First-principles data

Ag2NiRu [Fm-3m, cubic] by DFT-PBEsol -> largest atomic spin magnetic moment 1.555 μB